Calculated properties

## Ru7CuAl6 in P4/mmm
HSE06 results
enthalpy of formation: -0.60 eV atom⁻¹

## FeCo5Pt4 in Amm2
PET-OMat-S (machine-learned potential) results
enthalpy of formation: -0.01 eV atom⁻¹

## orthorhombic Sr2InAs2 in #36
PBEsol results
enthalpy of formation: -0.84 eV atom⁻¹

## orthorhombic HgZnTe2 in #31
r²SCAN results
enthalpy of formation: -0.37 eV atom⁻¹

## orthorhombic LaY3Sb3Bi in #71
HSE06 results
remark: doubtful: it includes the strain energy of another functional's geometry
enthalpy of formation: -1.35 eV atom⁻¹

## monoclinic Sc3Sb2Te in #12
PET-MAD-S 1.6 (machine-learned potential) results
enthalpy of formation: -1.23 eV atom⁻¹

## tetragonal Hf5Co4Pd in #123
PET-OMat-S (machine-learned potential) results
enthalpy of formation: -0.44 eV atom⁻¹

## Zn7S2Te5 in R3m
PBEsol results
enthalpy of formation: -0.46 eV atom⁻¹

## orthorhombic YSc2Ti3Pt3 in #38
r²SCAN results
enthalpy of formation: -0.92 eV atom⁻¹

## tetragonal Mg4Y5Zn in #123
r²SCAN results
enthalpy of formation: -0.18 eV atom⁻¹

## La4PdPSe2 in P2/m
r²SCAN results
enthalpy of formation: -1.77 eV atom⁻¹

## orthorhombic V2MoB4 in #71
r2SCAN+SOC results
remark: doubtful: it includes the strain energy of another functional's geometry
enthalpy of formation: -0.70 eV atom⁻¹